We ran scalar-relativistic LDA on an isolated pair of neutral Ne and Ni atoms (lowest electronic state found, classical scattering by the repulsive part of the potential, by centre-of-mass energy) (remark: not checked against measurements) and found that its elastic momentum-transfer cross section Qm at 100 eV is 2.46 Å², its elastic momentum-transfer cross section Qm at 300 eV is 1.41 Å², its elastic momentum-transfer cross section Qm at 1000 eV is 0.676 Å² and its elastic momentum-transfer cross section Qm at 3000 eV is 0.314 Å².

We ran scalar-relativistic MP2 on a single gas-phase pair of neutral V and Rh atoms (lowest electronic state found, classical scattering, repulsive part of the potential, vs. center-of-mass energy) (remark: not checked against measurements; less sure, as one determinant describes the pair poorly; far from CCSD(T), as second order isn't enough) and found that its elastic momentum-transfer cross section Qm at 100 eV is 3.61 Å², its elastic momentum-transfer cross section Qm at 300 eV is 2.36 Å², its elastic momentum-transfer cross section Qm at 1000 eV is 1.36 Å² and its elastic momentum-transfer cross section Qm at 3000 eV is 0.705 Å².